AuCu3-type LaPd$_3$, (111) surface, d$_{slab}$ = 7.2 Å | DFT-PBE | density of states within about 0.2 eV of the Fermi level 0.466 states/eV per atom
hexagonal close-packed iridium, (0001) surface, d$_{slab}$ = 20.0 Å | DFT-PBE | density of states within about 0.2 eV of the Fermi level 1.355 states/eV per atom